Computed values

La2MnTiO6 (Fm-3m) by DFT-PBEsol -> softest optical mode frequency at q = 0 (negative if unstable) -142.7 1/cm